First-principles data

Calculations on Dy2Ga7Ge5 (space group P1, No. 1) with PBEsol (remark: 4f moments left out) yield a total magnetic moment per atom of 0.0 μ_B/atom. Calculations on V2OsSi (space group Ama2, No. 40) with r2SCAN yield a calculated band gap of 0.0 eV. With PBE, we obtain for fluorite-type ytterbium(II) fluoride a volume of 15 Å³ per atom. Calculations on NiMn2SbO6 (space group P1, No. 1) with r2SCAN+rVV10 yield a maximum magnetic moment on an individual atom of 3.94 μ_B, a μ_0M_s of 0.76 T and an energy by which FM order is favored over the best competing order of -43 meV per magnetic atom. With r2SCAN+rVV10, we obtain for Zr3O5Se (space group Pmmn) a formation energy of -3.4 eV/atom. With PBE, we obtain for barium sulfate (BaSO4) (space group P21/m, No. 11) a ρ_calc of 4.23 g cm⁻³, an energy above the convex hull of competing phases of 26 meV/atom and a crystal binding energy relative to isolated atoms of 5.11 eV/atom. Experimentally, BaSO4 (Pnma) has a density of 4.48 g/cm³ (298 K) and a cohesive energy of 2929 kJ/mol, or 5.06 eV per atom (298.15 K, enthalpy of atomisation at 298 K). With HSE06, we obtain for LiCu2SbS4 (space group P-42m) a volume of 20 Å³ per atom. With r2SCAN+U, we obtain for wolframite-type nickel tungstate a total magnetic moment per atom of 0.0 μ_B/atom. Calculations on Rb2CuAuBr6 (space group C2/m, No. 12) with HSEsol yield a calculated direct gap E_g^dir of 1.36 eV, a calculated band gap with SOC of 1.32 eV, a ρ_calc of 4.79 g cm⁻³ and an energy above the convex hull of competing phases of 0 meV/atom. Calculations on Hf3GeO8 (space group P1, No. 1) with PBE yield a total magnetic moment per atom of 0.0 μ_B/atom. Calculations on FLiBe (Li2BeF4) (space group I-42m, No. 121) with HSEsol yield a formation energy of -3.2 eV/atom. Measurements on Li2BeF4 (R-3) find a formation enthalpy of -3.367 eV/atom (298 K). With PBE, we obtain for Rb4Mn3Cl12 (space group Cmmm, No. 65) a maximum magnetic moment on an individual atom of 4.09 μ_B, a μ_0M_s of 0.00 T and an energy by which FM order is favored over the best competing order of -30 meV per magnetic atom. With r2SCAN+rVV10, we obtain for cubic Rb3Sb (space group Fm-3m) a total magnetic moment per atom of 0.0 μ_B/atom. With PBEsol+DMFT at 600 K with a fixed double counting, we obtain for NbCo7 (space group Fm-3m, No. 225) (double counting: fixed, kelvin: 600) a smaller of the magnetic-ion shares of the valence and conduction band edge states in DMFT, taken as 0 when no gap exists or a wide band sets it of 0.0 % and a DMFT average long-lived local moment per Co atom of 0.5 μ_B. With r2SCAN, we obtain for NaTlO (space group P63mc, No. 186) a ρ_calc of 6.68 g cm⁻³ and an energy above the convex hull of competing phases of 15 meV/atom. Calculations on BaCaFe2O5 (space group P4/mmm, No. 123) with r2SCAN yield a maximum magnetic moment on an individual atom of 3.58 μ_B, a μ_0M_s of 0.00 T and an energy by which FM order is favored over the best competing order of -367 meV per magnetic atom.